Computed values

When a neutral Ta antisite on the Fe site (Ta(Fe)) in Ta₆VFe intermetallic (space group #139) (supercell of 32 atoms) is calculated with r2SCAN+rVV10, the mean density of states in a window of roughly ±0.4 eV centred on EF is 1.069 states/eV per atom.
We ran BEEF-vdW on a Ge-on-Si substitution (Ge(Si)) (site 3 of 7) in C₈MoSi₇ (space group #156) (Ge doping level: 4.76%) (remark: doubtful: the cells may differ in a second way, such as a distortion that only some of them made, so their differences needn't come from the stated change) and found that its mean density of states in a window of roughly ±0.4 eV centred on EF is 0.125 states/eV per atom.
When the (110) facet of Ba₂SrMg intermetallic (space group #123) (thickness t = 18.3 Å) is calculated with r2SCAN (remark: doubtful: the differences between the cells may be largely numerical noise or rounding), the work function Φ is 2.52 eV.
When a neutral Te self-interstitial (Teᵢ) in indium mercury telluride (In₂HgTe₂) (space group #2) (30-atom supercell, referenced to the pure elements) is calculated with HSE06 (remark: doubtful: it includes the strain energy of another functional's geometry), the E_form is 0.35 eV.
When a thin (010)-oriented layer of MgSc₃Zn intermetallic (thickness ≈ 10 Å, indexed as {001} in the underlying tetragonal cell, Lu substituted for the outermost Sc) is calculated with PBEsol, the mean density of states in a window of roughly ±0.2 eV centred on EF is 1.055 states/eV per atom.
We ran r2SCAN+rVV10 on the (010) surface of ZnBi2O4 (space group C2/m) (6.8 Å film) and found that its surface energy per unit area is 0.79 J/m².
When the (111) facet of rhodium aluminum boride (Rh₆Al₂B) (space group #225) (thickness t = 18.0 Å) is calculated with r2SCAN+SOC, the surface energy per unit area is 1.99 J/m².
We ran r2SCAN+rVV10 on the (100) facet of beryllium zinc sulfide (BeZn₃S₄) (space group #121) (thickness t = 10.5 Å) and found that its calculated Eg is 1.69 eV.
When Zr6AuSn (space group Pm-3) is calculated with r2SCAN+D3(BJ), the mean density of states in a window of roughly ±0.4 eV centred on EF is 0.774 states/eV per atom.
When Cd₂GaLiS₂Se₂ (space group #42) is calculated with LDA (remark: doubtful: it includes the strain energy of another functional's geometry), the formation energy from the elements is -0.79 eV per atom.
We ran PBEsol+DMFT on the (101̄0) facet of CoPt₅ intermetallic (space group #189) (thickness t = 12.3 Å) and found that its maximum dynamically screened moment of a d shell in the paramagnetic state is 1.741 Bohr magnetons and its maximum short-time (τ = 0) d-shell moment is 1.971 Bohr magnetons.
When zinc mercury sulfide (Zn₂HgS₃) (space group #36) is calculated with LDA (remark: doubtful: it includes the strain energy of another functional's geometry), the formation energy from the elements is -0.70 eV per atom.